Computed values

compound & symmetry & theory & theoretical band gap [eV] \\
\hline
indium tin phosphide InSnP$_{14}$ & Pnma, orthorhombic & HSE06 hybrid DFT & 0.00 \\